First-principles data

## hexafluoroacetylacetone (enol) adsorbed on bare Ni(111), non-dissociative adsorption, θ = 1.20 nm⁻²
r²SCAN+rVV10 results
shortest bond from adsorbate O to surface Ni: 2.01 Å
shortest bond from adsorbate C to surface Ni: 1.93 Å
largest change in C-O bond length on adsorption: 0.133 Å
largest change in C-C bond length on adsorption: 0.083 Å
largest change in O-H bond length on adsorption: -0.035 Å